Simulation summary

At the HSE06-D3(BJ) level, the band of the bend of OH bonded to Si (mixed with the Si-O stretch of OH bonded to Si; the 2nd highest in wavenumber of 3 such; 2 modes per cell) on a-SiO2 with 4.1 surface OH sites per nm² (1.5 nm² per periodic cell) (remark: such values missed their lab check in r2SCAN+rVV10; one small patch, and a learned potential made the glass) shows an intensity-weighted average harmonic wavenumber of 996 cm-1.

At the rev-vdW-DF2 level, the band of the rock of CH3 bonded to C (mixed with the twist of CH2 bonded to C and Zn; the higher in wavenumber of 2 such; one mode per cell) at the reacting site after the step O-SiMe3* + ZnEt2 → O-ZnEt* + SiMe3Et (earlier: SiMe3(NMe2) binds at O-H and loses NMe2 as HNMe2) on OH-terminated α-Al2O3(0001) with 15.3 bridging OH nm⁻² (1.4 nm² per periodic cell) (remark: such values missed their lab check in r2SCAN+rVV10; the product may have lower forms) shows a ν̃_harm of 1217 cm-1.

According to rev-vdW-DF2, the band of the scissor of NH2 bonded to Si (one mode per cell) at the reacting site before the step N-HfCl3* + N2H4 → N-HfCl2(NHNH2)* + HCl (earlier: HfCl4 binds at N-H and loses Cl as HCl) on β-Si3N4(0001) with 6.0 NH2/nm² and 6.0 NH/nm² (1.5 nm² per periodic cell) (remark: such values missed their lab check in r2SCAN+rVV10) has a ν̃_harm of 1509 cm-1.

At the r²SCAN+rVV10 level, the band of the antisymmetric Si-H stretch of SiH2 bonded to two Ge (one mode per cell) at the reacting site before the step SiH2* → SiH* + H* (bridging neighbouring atoms of two dimers in one row (Ge and Ge)) on 1 ML Ge/Si(001)-2×1, otherwise clean (2.4 nm² per periodic cell) shows a ν̃_harm of 2180 cm-1, a ν_anh (Morse estimate) of 2100 cm-1 and an ω_harm (D in place of H) of 1576 cm-1.